{"compound": "orthorhombic Ti₅HgB₈", "space_group": "Pmmm", "method": "r2SCAN meta-GGA", "crystallographic density Dx [g/cc]": 6.31, "energy relative to competing phases [meV atom⁻¹]": 40, "crystal binding energy relative to isolated atoms [eV per atom]": 6.18, "N(EF) [per eV per atom]": 0.20}
{"compound": "orthorhombic Ra₂Pd₂Au", "space_group": "Cmce", "method": "DFT (PBEsol)", "total magnetic moment per atom [Bohr magnetons per atom]": 0.00}
{"compound": "trigonal TiSi₁₅C₁₆", "space_group": "P3m1", "method": "r²SCAN with the gap of HSE06, with independent particles", "532 nm k value of the film": 0.00, "532 nm refractive index (RI) of the film": 2.75}
{"compound": "WTe2", "space_group": "P63/mmc", "measured": "WTe2 (Pmn21): density 9.43 g/cm³", "method": "HSE06+D3", "computed lowest direct bandgap [eV]": 1.36, "crystallographic density Dx [g/cc]": 10.56, "energy relative to competing phases [meV atom⁻¹]": -121}
{"compound": "orthorhombic LaBiO₂Te", "space_group": "Cmcm", "system": "(130) slab", "method": "r²SCAN+rVV10", "surface energy σ [J/m²]": 0.85}
{"compound": "WMoSe4", "space_group": "P-6m2", "method": "HSE06+D3", "volume [Å³/atom]": 18.9}
{"compound": "Ga2O2NCl5", "space_group": "P-1", "system": "(1-10) surface", "method": "r²SCAN+rVV10", "surface energy σ [J/m²]": 0.13}
{"compound": "orthorhombic Ti₂PoO₆", "space_group": "Pbcn", "method": "r²SCANh", "volume [Å³/atom]": 11.3}